Simulation summary

crystal & theory & remark & site-to-site variation (standard deviation) of the reaction energy per H, vacancy (q = 0) filled from H$_2$ gas to give the filled vacancy (q = +1), Fermi level at CBM [eV] & site-to-site variation (standard deviation) of the reaction energy per H, vacancy (q = +2) filled from H$_2$ gas to give the filled vacancy (q = +1), Fermi level at CBM [eV] \\
\hline
one hydrogen atom at an oxygen vacancy site in amorphous InGaZnO$_4$ with a low density of 5.24 g/cm³ & HSE & a learned potential made the glass; not checked against measurements & 0.37 & 0.49 \\